Simulation summary

tetragonal LaAgPb₂ (P4/nmm) by GGA-PBEsol → density of states within about 0.2 eV of the Fermi level 0.536 states/eV per atom, shear modulus (Hill average) 25.94 GPa, Young's modulus (Hill average) 67.88 GPa, elastic constant C11 95.76 GPa, elastic constant C12 46.45 GPa, elastic constant C13 42.76 GPa